First-principles data

fct FePt by SevenNet-0 (machine-learned potential) => modulus of rigidity (Hill average) 57.91 GPa, Young's modulus (Voigt–Reuss–Hill average) 157.1 GPa, elastic stiffness coefficient c11 219.7 GPa, elastic stiffness coefficient c12 159.4 GPa, elastic stiffness coefficient c13 145.2 GPa, elastic stiffness coefficient c33 319.1 GPa